## CdSr2O3 (space group Immm)
r2SCAN+D3(BJ) results
remark: without LO-TO splitting
highest-frequency Γ mode without LO–TO splitting: 411 cm⁻¹

## Y3PdLiAg (space group I4/mmm)
optB88-vdW results
remark: doubtful: it includes the strain energy of another functional's geometry
alloy formation enthalpy from the P4/mmm parent compounds Y3PdAg2 and Y3PdLi2: -11.40 meV/atom

## Sn2Cd2HgTe5 (space group Imm2)
hybrid DFT (HSE06) results
E_form: -0.28 eV atom⁻¹

## Nb3Co4Zn (space group R-3m), on the lattice of Cr3Co4Zn
DFT (r2SCAN) results
lowest optical phonon frequency at Γ (imaginary shown as negative): 47.74 cm⁻¹

## Sn2Pb3Se5 (space group Immm)
hybrid DFT (HSE06) results
computed lowest direct band-gap energy E_dir: 0.277 eV

## ordered SnS0.25Te0.75 (space group R-3m), -1% [11-20] uniaxial strain
DFT (r2SCAN) results
strain energy: 0.401 meV/atom
σ (uniaxial, tension positive): -0.491 GPa

## Zn3Hf (space group Pm-3m)
DFT (LDA) results
remark: doubtful: it includes the strain energy of another functional's geometry
E_form: -0.19 eV atom⁻¹

## L12 Pd3Fe (space group Pm-3m), under biaxial strain of +3% in the (110) plane
MEAM (force field) results
strain energy: 18.41 meV/atom
avg. in-plane stress (+ = tension): 6.761 GPa